Computed values

Crystal & Space group & Case & Theory & Remark & Static dielectric constant & observed \\
\hline
ordered In0.2Al0.8N & R3m & - & PBEsol & - & 9.5 & - \\
RbTlO & P4/nmm & - & PBEsol & doubtful & 7.0 & - \\
PbTiO3 & Amm2 & - & PBEsol & doubtful & 201.2 & PbTiO3 (tetragonal perovskite, P4mm): static permittivity = 200 (298 K) \\
half-Heusler ZrPtGe & F-43m & cell parameters taken from TiPtGe & PBE & - & 19.1 & - \\
Ba2TiSnO6 & Fm-3m & - & PBE & - & 36.5 & - \\
anti-CdCl2-type Cs2O & R-3m & - & PBEsol & - & 11.7 & - \\
ordered Mg0.5Zn0.5O & C2/m & under uniaxial strain of +2% in the [010] direction & r²SCAN & - & 16.7 & - \\
NaCu3OS & R3m & - & PBE & - & 7.8 & - \\
HfSnO4 & Cmmm & +0.8% (010) biaxial strain & PBEsol & - & 17.8 & - \\
nitratine (NaNO3) & - & -2% (0001) biaxial strain & PBE & - & 5.4 & unstrained NaNO3 (R-3c): static permittivity = 5.2 (293 K) \\
Ba2HfO4 & I4/mmm & - & PBEsol & - & 28.0 & - \\
CdSO4 & I-4 & - & PBEsol & - & 5.4 & - \\